{"compound": "gaseous Sc(N(CH3)2)Cp2", "method": "ωB97X-D3(BJ)", "electric dipole moment [D]": 0.50}